First-principles data

GGA-PBEsol run on ZrWO5 in I4mm (remark: doubtful: it includes the strain energy of another functional's geometry) finished: formation energy from the elements = -2.59 eV/atom
GGA-PBEsol run on YLuAl₂O₆ in P-3m1, +2.4% uniaxial strain along [0001] finished: hole effective mass (harmonic mean over directions) = 1.250 mₑ, ΔE vs. the undeformed cell = 3.457 meV atom⁻¹, uniaxial stress (tension positive) = 4.177 GPa
r²SCAN+SOC run on Ga₇NSb₆ in R3m (remark: doubtful: it includes the strain energy of another functional's geometry) finished: formation energy from the elements = -0.05 eV/atom
GW (G₀W₀@LDA) run on HfTiO₄ in P-4m2, at 12 GPa finished: theoretical E_gap = 4.07 eV; vs observed: HfTiO4 (orthorhombic, Pbcn): optical gap 3.42 eV (film, annealed, indirect allowed transition, XPS Hf:Ti 0.38:0.62, optical absorption)
GGA-PBEsol run on wurtzite InAs in P63mc, -2% biaxial strain in the (0001) plane finished: lowest q = 0 optical phonon frequency ν_opt (minus sign if imaginary) = 38.05 cm⁻¹
DFT-LDA run on ScAlN₂ in C2/m, -0.8% biaxial strain in the (010) plane finished: ΔE vs. the undeformed cell = 2.148 meV atom⁻¹, mean biaxial stress (tension positive) = -4.547 GPa
PBE+D3 run on InGa₃Al₂P₆ in P3m1 finished: electron effective mass = 0.39 mₑ
MACE-MPA-0 (machine-learned potential) run on Cu in Fm-3m finished: largest normal-mode wavenumber at the simulation cell's Brillouin-zone center = 232.2 cm⁻¹